Simulation summary

| compound | space group | system | theory | mean density of states in a window of roughly ±0.4 eV centred on E_F [states/eV per atom] |
|---|---|---|---|---|
| Sr2NiZn3Ga4 | C222, orthorhombic | substitutional Pb on the Ga site (PbGa) (site 1 of 3), site fraction 1/12 | DFT (PBEsol) | 0.474 |
| HfTa3C2 | P-3m1 | Nb substituting for Hf, 1 in 6 | HSE06 hybrid DFT | 0.298 |